r2SCAN meta-GGA gives Ca$_3$YCo$_8$P$_8$ in P4/mmm an incompressibility of 113 GPa.